| Crystal | System | Theory | Shortest bond from adsorbate F to surface Cu [Å] | Maximum adsorption-induced Si–F bond length change [Å] |
|---|---|---|---|---|
| SiMe3F adsorbed on bare Cu(111) | intact molecule, surface coverage 1.14 nm^-2 | r2SCAN+rVV10 | 2.43 | 0.021 |